With r2SCAN + one-dimensional multiphonon theory with HSE06 coupling, we obtain for F on O's site in Si2N2O (space group Cmc21) (net spin 1 μB at charge 0 and 0 μB at charge -1, in a metastable form at charge -1) (remark: one charge is never the lowest (negative U); other routes probably dominate; such values missed their lab check badly, and real capture can be far faster) a direct multiphonon capture cross-section at 300 K (hole capture at charge -1) of 4.9e-23 cm².

Calculations on HfO₂/GaAs(110) interface with a nearby oxygen vacancy (located 5.4 Å into the amorphous HfO₂ film from interface 1, the upper (110) GaAs surface, bonded to 3 Hf atoms) with HSE (remark: one site in one model; a metastable level; the glass itself may hold the carrier; not converged with the cell's size; a lower structure may be missing; this method missed its lab check; includes rebonding) yield a mass-weighted displacement ΔQ between the charge states (+2/+1) of 7.0 amu^½ Å.

Calculations on an O atom (bonded to N of the surface) of reacted O3 (split into H2NO (with NH2 from the slab, with no bond to the surface) and O2 (on Ga)) on (101̄0) surface of GaN with one NH₂ group bound to each outermost gallium atom and one hydrogen atom to each outermost nitrogen atom (coverage = 1.01/nm2) with r2SCAN on r2SCAN+rVV10 geometries (remark: other products may be lower) yield a Bader charge of O (ground state) of -0.36 e.

Calculations on solid C7H20BNOSi (SMILES [BH3-][N+]1([Si](C)(C)C)CCOCC1) (molecular solid, P21/c, 4 f.u. per primitive cell) with PBE0-D4//rev-vdW-DF2 (remark: the same calculation in rev-vdW-DF2 missed its lab check on differences between like compounds) yield a static sublimation energy (no vibrations) of 94.4 kJ/mol, a sublimation enthalpy at 298 K of 89.1 kJ/mol and a D4 dispersion part of the static sublimation energy of 77.7 kJ/mol.

Calculations on the gas-phase ligand exchange InF3 + GeH4 → InHF2 + GeH3F with r2SCAN-D4//ωB97X-D3(BJ) (remark: not checked against measurements) yield an activation enthalpy at 298 K (from separated reactants, singlet path) of 4.3 kJ/mol.

Calculations on Pt(C₂H₅)F₅* dissociation to Pt(C₂H₄)F₅* + H* at the (111) surface of platinum with RPBE//rev-vdW-DF2 (remark: further bonds break past the saddle) yield an activation barrier from the adsorbed reactant of 1.36 eV.

Calculations on the reaction SiH3N(CH3)2* → N(CH3)2* + SiH3* on Si-terminated IrSi(011) (axes b < a < c) precovered with 7.6 Cl per nm² (lateral cell area: 1.57 nm²) with harmonic transition-state theory on optB88-vdW//rev-vdW-DF2 (remark: the same calculation in rev-vdW-DF2 missed its lab check on clean surfaces' barriers; the layer rearranges into a higher form than its reference, and a lower one may exist; may be too fast, as any rise to the separated fragments isn't counted) yield a log10 of the reaction probability per collision from the gas (300 °C, if the layer doesn't block it) of -19.5.

With r2SCAN on r2SCAN+rVV10 geometries, we obtain for a C atom (in C6H17HfN2O; bonded to 3 H and C; one of 2 alike) of the adsorbed product of the step O-Hf(NEtMe)3* + H2O → O-Hf(NEtMe)2(OH)* + HNEtMe (earlier: Hf(NEtMe)4 binds at O-H and loses NEtMe as HNEtMe) on hydroxylated monoclinic ZrO₂(1̄11) surface (4.5 bridging OH/nm²) (coverage = 0.75/nm2) (remark: the product may have lower forms) a Bader charge of C (ground state) of 0.00 e, a Bader charge of C (with the core hole, counting its charge) of -1.11 e and an adsorbate's gain of Bader electrons with the core hole (which overstates the charge transfer) of 0.12.

Calculations on a regular Si-Si bond with added N (charge 0; spin moment 1 μB; 1.2 Å into the Si from the interface; nearest its centre are N at 0.1 Å, Si at 1.6 Å and Si at 1.6 Å) in a stack of nitrided SiO₂/Si(001) with PBEsol on HSE06 geometries (remark: atoms' shifts narrowly missed their lab check; one small model of the interface) yield an initial-state Si 2p binding-energy shift caused by the defect (one atom 4.0 Å from the defect's centre) of 0.03 eV, an initial-state Si 2p binding-energy shift caused by the defect (one atom 4.1 Å from the defect's centre) of -0.25 eV, an initial-state O 1s binding-energy shift caused by the defect (one atom 4.4 Å from the defect's centre) of -0.06 eV and an initial-state O 1s binding-energy shift caused by the defect (one atom 4.5 Å from the defect's centre) of -0.08 eV.

Calculations on the gas-phase dissociative electron attachment e⁻ + Ta(vinyl)F4 → Ta(vinyl)F3⁻ + F with CCSD(T)//ωB97X-D3(BJ) (remark: not checked against measurements) yield a thermochemical threshold energy at 0 K of 4.73 eV.

With HSE, we obtain for aluminum incorporated on the silicon sublattice adjacent to aluminum incorporated on the silicon sublattice in zircon-type ZrSiO₄ (charge -1, spin 1/2, about Cs symmetry, nucleus: O with 1 Al at 1.73 Å and 2 Zr at 2.05 to 2.20 Å, 2.78 Å from the atom with the most spin, mean of 2 alike) (remark: this charge is never the stable one; the sign means little, as η is near 1) a quadrupole coupling eQVzz/h of ¹⁷O of 0.78 MHz and a field-gradient asymmetry η of 0.99.

With PBEsol on r2SCAN geometries, we obtain for iridium incorporated on the scandium sublattice in ScAl (space group Pm3̄m) (rich limits from the elemental reference phases or the onset of spontaneous vacancy formation, neglecting secondary compound phases) (remark: not checked against measurements; may not be converged with the cell's size) a solution energy (Sc-rich, Ir from bulk Ir) of -0.04 eV and a solution energy (Al-rich, Ir from bulk Ir) of -0.97 eV.

Calculations on the etch step (*O)2Si(OH)2 + HF(g) → (*O)2SiF(OH) + H2O(g) (HF replacing OH) on amorphous SiO2 with 4.1 OH per nm² (at a site where one Si atom starts bonded to O at 1.60, O at 1.63, O at 1.64, O at 1.64 Å, 1.45 nm² cell) with RPBE//r2SCAN+rVV10 (remark: r2SCAN+rVV10 missed its lab check on barriers; one patch of a glass that a learned potential made; one site of one small amorphous model; the surface is metastable, as it has a lower form) yield an activation barrier (from the adsorbed state) of 1.12 eV.

With rev-vdW-DF2, we obtain for Mo(CH₂CHCHCH₂)₃(ads) → Mo(CH₂CHCHCH₂)₂(CH₂CHCHCH)(ads) + H(ads) on Mo(110) at an O precoverage of 11.4 nm⁻² (lateral cell area: 1.75 nm²) (remark: the layer has a lower arrangement that the search missed; a lower path may have been missed) a C-H distance in the transition state (breaking bond) of 1.51 Å, a magnitude of the transition state's imaginary frequency (rigid slab) of 1204 cm-1, a net Bader charge on the adsorbate in the transition state of -0.38 e and a zero-point correction to the forward barrier of -0.18 eV.

With r2SCAN+rVV10, we obtain for an N atom (bonded to 3 Si of the surface) of reacted NF3 (split into N (on Si) and 3 × F (on Si)) on Si(100)-(2×1), with one NH2 and one H on each dimer, and every NH2 on the same side of the row (coverage 0.85 per nm²) (remark: other products may be lower) a shortest bond length N-Si (to the surface) of 1.73 Å, a longest bond length N-Si (to the surface) of 1.77 Å and a height above the adsorbate-free surface's top heavy atom of -1.4 Å.

Calculations on a freestanding NW (wire axis ∥ [001], D = 1.51 nm) of nickel monosilicide (space group Pnma) (84 atoms per unit cell, composition Ni₄₂Si₄₂, T = 300 K, transport along the wire axis) with RPBE on rescaled r2SCAN geometries (remark: not checked against measurements; partly reconstructed from the ideal cut) yield a ballistic conductance of 5.23 G₀, a ballistic conductance per cross-sectional area of 0.219 ×10¹⁵ S/m², a ratio to the bulk's ballistic conductance per area of 0.447 and a ratio to the bulk's conductivity (at the same constant relaxation time) of 0.114.